At the r2SCAN level, Fe2HfGe in Fm-3m, no. 225 shows an electron DOS effective mass of 11 m_0, an effective conduction band density of states (300 K) of 9.2e+20 per cm³, a CB1–CB2 separation within the CBM spin channel of 0.00 eV, an effective mass of a hole (m*h) of 0.45 m_0, a hole DOS mass mdh of 0.85 m_0 and a valence band effective density of states Nv at room temperature of 2e+19 per cm³.